DFT results

compound & symmetry & system & method & remark & result \\
\hline
TaW2Mo5 & I4/mmm & - & r²SCAN & - & atomic volume 16.0 Å³ per atom \\
MgHgZnSe3 & P3m1 & -3% biaxial strain in the (11-20) plane & LDA & - & strain energy 12.01 meV/atom; average in-plane stress (σ_xx + σ_yy)/2 (tensile > 0) -2.487 GPa \\
monoclinic Sn2HfS4Se2 & Cm, monoclinic & (001)-plane biaxial strain: +2.4% & HSE06+D3(BJ) & - & calculated smallest valence-to-conduction band gap at the same k-point 1.302 eV; strain energy 11.96 meV/atom; average in-plane stress (σ_xx + σ_yy)/2 (tensile > 0) 3.387 GPa \\
tetragonal LiKS & P4/nmm, tetragonal & same cell size and shape as RbLiS & PBEsol & - & mean NN distance 2.785 Å; average K-site bond length (14 nearest neighbors) 3.491 Å \\
trigonal GaB2N3 & P3m1, trigonal & - & rMS-RPBEl & - & calculated bandgap energy 2.82 eV \\
Ga5AlP3As3 & P3m1 & - & PET-MAD-S 1.6 (machine-learned potential) & - & C44 39.76 GPa; Poisson's ratio from the Hill-averaged bulk and shear moduli 0.240; Vickers hardness (empirical model) 6.723 GPa; longitudinal wave velocity of the polycrystalline aggregate 5.403 km/s; transverse acoustic velocity v_T in polycrystalline form 3.161 km/s; θ_D^el 375.1 K \\
Al2Se5 & I4/m & -2% uniaxial strain along [100] & AM05 & - & strain energy 1.576 meV/atom; applied uniaxial stress (σ > 0 for tension) -0.979 GPa \\
monoclinic Hg4At3Br5 & Cm, monoclinic & - & optB88-vdW & doubtful: it includes the strain energy of another functional's geometry & E_f -0.54 eV per atom \\